r2SCAN run on one additional O atom incorporated in an amorphous WSi2 matrix, averaged over the simulated samples (remark: not checked against measurements; the glass itself settled at a site, which makes this unsure; a learned potential made the glass) finished: zero-point correction to the solution energy at the most stable site (from triplet O2 gas) = 0.04 eV, zero-point correction to the activation energy of diffusion = -0.03 eV
HSE06 + a hydrogenic model with r²SCAN's band mass run on rhombohedral antimony tritelluride in R-3m, No. 166, B in an interstitial position (remark: an unsure finite-size correction; a lower state may be missing; spin-orbit coupling matters here, and is left out; this method missed its lab check) finished: transition level above valence band (+1/0) = 0.43 eV, transition level below conduction band (+1/0) = 0.00 eV